transition-state theory on r2SCAN+rVV10 predicts that the reaction MoF6 → MoF5* + F* on hydroxyl-covered (1̄11) face of monoclinic-phase HfO₂ with 2.3 singly coordinated and 2.3 bridging OH species per nm² (surface cell area 1.31 nm², p = 10 Pa) (remark: this method missed its lab check on sticking probabilities; a higher saddle may lie on the way; an unconfirmed saddle; from a constrained structure, not a true saddle; includes a rearrangement of the surface; other bonds change too; the adsorbed and transition states count from slightly different forms of the surface; the adsorbed molecule has a nearly broken bond) has a log₁₀ of the Arrhenius prefactor for the surface reaction starting from the adsorbed state, in s⁻¹, at 250 °C of 13.3 and a log10(k/s⁻¹) from the adsorbed state at 250 °C of 4.3.
transition-state theory on r2SCAN+rVV10 predicts that the reaction [C8H20NSi]* + HfCp(NMe2)3 → NMe2* + [C8H20NSi]Hf(C5H5)(NMe2)2* (HfCp(NMe2)3 = (cyclopentadienyl)tris(dimethylamido)hafnium) at a full inhibitor layer of butyl(dimethylamino)dimethylsilane (bound by SiMe2(nBu)(NMe2) → SiC8H20N* + ½ H2; 1.9 per nm²) on bare Ru(0001) surface (surface cell area 1.57 nm², p = 10 Pa) (remark: not checked against measurements; from a constrained structure, not a true saddle; with estimated vibrations) has a log₁₀ of the Arrhenius prefactor for the surface reaction starting from the adsorbed state, in s⁻¹, at 250 °C of 8.4 and a log10(k/s⁻¹) from the adsorbed state at 250 °C of -18.1.
transition-state theory on r2SCAN+rVV10 predicts that the reaction CoCp2 → Co(C5H5)* + C5H5* (CoCp2 = bis(cyclopentadienyl)cobalt) on bare TiN(100) (1.16 nm² cell, gas at 10 Pa) (remark: this method missed its lab check on sticking probabilities; a higher saddle may lie on the way; a lower path may exist; a structure isn't fully relaxed) has a log₁₀ of the Arrhenius prefactor for the surface reaction starting from the adsorbed state, in s⁻¹, at 250 °C of 12.7.
transition-state theory on r2SCAN+rVV10 predicts that the reaction O-[C3H9Si]* + TiI4 → O-TiI3* + [C3H9Si]I at a full inhibitor layer of (dimethylamino)trimethylsilane (bound by SiMe3(NMe2) + H* → SiC3H9* + C2H7N; 0.7 per nm²) on methylated amorphous SiO2 (a model of SiOCH), with 2.8 Si-CH3 and 1.4 OH per nm² (1.45 nm² cell, gas at 10 Pa) (remark: not checked against measurements; one patch of a glass that a learned potential made; the slab may have a lower form; with estimated vibrations) has a log₁₀ of the Arrhenius prefactor for the surface reaction starting from the adsorbed state, in s⁻¹, at 400 °C of 13.3 and a log10(k/s⁻¹) from the adsorbed state at 400 °C of -2.5.
transition-state theory on r2SCAN+rVV10 gives the reaction [C5H15NSi]* + HfCl4 → [C5H15NSi]·HfCl4 at a full inhibitor layer of (dimethylamino)trimethylsilane (bound by SiMe3(NMe2) → SiMe3(NMe2)*; 0.9 per nm²) on amorphous Al₂O₃ with a surface F density of 7.2 nm⁻² (surface cell area 1.11 nm², p = 10 Pa) (remark: not checked against measurements; one patch of a glass that a learned potential made; the slab has a lower form; with estimated vibrations) a log₁₀ of the Arrhenius prefactor for the surface reaction starting from the adsorbed state, in s⁻¹, at 250 °C of 13.1 and a log10(k/s⁻¹) from the adsorbed state at 250 °C of -12.2.
transition-state theory on r2SCAN+rVV10 predicts that the reaction Ru(EtCp)2 → Ru(EtCp)* + EtCp* (Ru(EtCp)2 = bis(ethylcyclopentadienyl)ruthenium) on bare Cu(100) (1.01 nm² cell, gas at 10 Pa) (remark: this method missed its lab check on sticking probabilities; crowded by its periodic images; with estimated vibrations) has a log₁₀ of the Arrhenius prefactor for the surface reaction starting from the adsorbed state, in s⁻¹, at 250 °C of 12.5 and a log10(k/s⁻¹) from the adsorbed state at 250 °C of -3.8.
transition-state theory on r2SCAN+rVV10 predicts that the reaction O-H* + Ru(PhEt)(Et-chd) → O-Ru(PhEt)(Et-chd·H)* (Ru(PhEt)(Et-chd) = (1-ethyl-1,4-cyclohexadiene)(ethylbenzene)ruthenium) on amorphous MoO3 with 4.1 OH per nm² (a model of molybdenum's native oxide) (1.46 nm² cell, gas at 10 Pa) (remark: this method missed its lab check on sticking probabilities; a lower path may exist; an upper limit; from a constrained structure, not a true saddle; one patch of a glass that a learned potential made; with estimated vibrations) has a log₁₀ of the Arrhenius prefactor for the surface reaction starting from the adsorbed state, in s⁻¹, at 250 °C of 12.6 and a log10(k/s⁻¹) from the adsorbed state at 250 °C of -7.0.
transition-state theory on r2SCAN+rVV10 gives the reaction O-[C6H11]* + HfCl4 → O-HfCl3* + [C6H11]Cl at a full inhibitor layer of 3-hexyne (bound by hexyne + H* → C6H11*; 2.8 per nm²) on wurtzite-type CoO(0001) surface with a bridging OH coverage of 5.7 nm⁻² (model of the native oxide of Co) (surface cell area 1.40 nm², p = 10 Pa) (remark: not checked against measurements; from a constrained structure, not a true saddle; with estimated vibrations) a log₁₀ of the Arrhenius prefactor for the surface reaction starting from the adsorbed state, in s⁻¹, at 250 °C of 11.7 and a log10(k/s⁻¹) from the adsorbed state at 250 °C of -14.9.
transition-state theory on r2SCAN+rVV10 predicts that the reaction HfCp(NMe2)3 → Hf(C5H5)(NMe2)2* + NMe2* (HfCp(NMe2)3 = (cyclopentadienyl)tris(dimethylamido)hafnium) at a full inhibitor layer of 1-octanethiol (bound by OctSH → C8H17S* + ½ H2; 6.1 per nm²), less one molecule per cell, on bare W(110) surface (surface cell area 1.48 nm², p = 10 Pa) (remark: not checked against measurements; from a constrained structure, not a true saddle; the inhibitors move aside, over an unknown barrier; with estimated vibrations) has a log₁₀ of the Arrhenius prefactor for the surface reaction starting from the adsorbed state, in s⁻¹, at 250 °C of 8.2 and a log10(k/s⁻¹) from the adsorbed state at 250 °C of -74.8.
transition-state theory on r2SCAN+rVV10 gives the reaction [C4H9S]* + Ta(NtBu)(NMe2)3 → NMe2* + [C4H9S]Ta(NtBu)(NMe2)2 (Ta(NtBu)(NMe2)3 = (tert-butylimido)tris(dimethylamido)tantalum) at a full inhibitor layer of butanethiol (bound by BuSH → C4H9S* + ½ H2; 5.9 per nm²), less one molecule per cell, on bare Mo(110) surface (surface cell area 1.54 nm², p = 10 Pa) (remark: not checked against measurements; a structure isn't fully relaxed; a surface atom is drawn up, over an unknown barrier; from a constrained structure, not a true saddle; its electronic state is in doubt; with estimated vibrations) a log₁₀ of the Arrhenius prefactor for the surface reaction starting from the adsorbed state, in s⁻¹, at 250 °C of 9.7 and a log10(k/s⁻¹) from the adsorbed state at 250 °C of -52.7.
transition-state theory on r2SCAN+rVV10 predicts that the reaction Si-H* + Ru(tmm)(CO)3 → Si-Ru(CO)3(tmm·H)* (Ru(tmm)(CO)3 = tricarbonyl(trimethylenemethane)ruthenium) at a full inhibitor layer of (dimethylamino)trimethylsilane (bound by SiMe3(NMe2) + H* → SiC3H9* + C2H7N; 3.4 per nm²), less one molecule per cell, on Si(100)-(2×1):OH,H (one pair per dimer, OH confined to one side of the dimer row) (surface cell area 1.18 nm², p = 10 Pa) (remark: not checked against measurements; with estimated vibrations) has a log₁₀ of the Arrhenius prefactor for the surface reaction starting from the adsorbed state, in s⁻¹, at 250 °C of 12.4 and a log10(k/s⁻¹) from the adsorbed state at 250 °C of -15.5.
transition-state theory on r2SCAN+rVV10 predicts that the reaction Ru(EtCp)2 → Ru(EtCp)* + EtCp* (Ru(EtCp)2 = bis(ethylcyclopentadienyl)ruthenium) at a full inhibitor layer of aniline (bound by aniline + OH* → C6H6N* + H2O; 4.9 per nm²) on wurtzite ZnO(0001) surface hydroxylated with 5.6 OH/nm² at bridging sites (surface cell area 1.44 nm², p = 10 Pa) (remark: not checked against measurements; from a constrained structure, not a true saddle; the polar slab has an unscreened field; with estimated vibrations) has a log₁₀ of the Arrhenius prefactor for the surface reaction starting from the adsorbed state, in s⁻¹, at 250 °C of 13.6 and a log10(k/s⁻¹) from the adsorbed state at 250 °C of -78.6.
transition-state theory on r2SCAN+rVV10 gives the reaction [C6H6N]* + Ru(tmm)(CO)3 → [C6H6N]Ru(tmm)(CO)2* + CO (Ru(tmm)(CO)3 = tricarbonyl(trimethylenemethane)ruthenium) at a full inhibitor layer of aniline (bound by aniline → C6H6N* + ½ H2; 3.4 per nm²), less one molecule per cell, on bare WC(0001), W-terminated (surface cell area 0.88 nm², p = 10 Pa) (remark: not checked against measurements; from a constrained structure, not a true saddle; the layer has a lower form; with estimated vibrations) a log₁₀ of the Arrhenius prefactor for the surface reaction starting from the adsorbed state, in s⁻¹, at 250 °C of 13.1 and a log10(k/s⁻¹) from the adsorbed state at 250 °C of -11.3.
transition-state theory on r2SCAN+rVV10 gives the reaction O-H* + Ru(EtCp)(dmpd) → O-Ru(dmpd)* + EtCpH (Ru(EtCp)(dmpd) = (2,4-dimethylpentadienyl)(ethylcyclopentadienyl)ruthenium) on a-Ta₂O₅ with an OH site density of 4.7 sites/nm² (surface cell area 1.27 nm², p = 10 Pa) (remark: this method missed its lab check on sticking probabilities; one patch of a glass that a learned potential made; the saddle may be that of another motion; the slab has a lower form) a log₁₀ of the Arrhenius prefactor for the surface reaction starting from the adsorbed state, in s⁻¹, at 250 °C of 12.4 and a log10(k/s⁻¹) from the adsorbed state at 250 °C of -1.4.
transition-state theory on r2SCAN+rVV10 predicts that the reaction O-[C3H9Si]* + HfCl4 → O-HfCl3* + [C3H9Si]Cl at a full inhibitor layer of (dimethylamino)trimethylsilane (bound by SiMe3(NMe2) + H* → SiC3H9* + C2H7N; 2.3 per nm²), less one molecule per cell, on hydroxylated rutile SnO₂(110) carrying 4.7 terminal OH per nm² and 4.7 bridging OH per nm² (surface cell area 1.29 nm², p = 10 Pa) (remark: not checked against measurements; from a constrained structure, not a true saddle; sensitive to the slab's thickness; with estimated vibrations) has a log₁₀ of the Arrhenius prefactor for the surface reaction starting from the adsorbed state, in s⁻¹, at 250 °C of 13.1 and a log10(k/s⁻¹) from the adsorbed state at 250 °C of -11.4.
transition-state theory on r2SCAN+rVV10 gives the reaction O-[C5H13O2Si]* + MoO2Cl2 → O-MoOCl2(O[C5H13O2Si])* at a full inhibitor layer of trimethoxy(propyl)silane (bound by Si(nPr)(OMe)3 + H* → SiC5H13O2* + CH4O; 2.0 per nm²), less one molecule per cell, on amorphous WO₃ with an OH density of 4.1 nm⁻², as a model of native W oxide (surface cell area 1.46 nm², p = 10 Pa) (remark: not checked against measurements; from a constrained structure, not a true saddle; one patch of a glass that a learned potential made; with estimated vibrations) a log₁₀ of the Arrhenius prefactor for the surface reaction starting from the adsorbed state, in s⁻¹, at 400 °C of 13.2 and a log10(k/s⁻¹) from the adsorbed state at 400 °C of -0.8.